{"compound": "stannite Ag2CdGeSe4", "method": "hybrid DFT (HSE06)", "calculated E_gap [eV]": 0.9}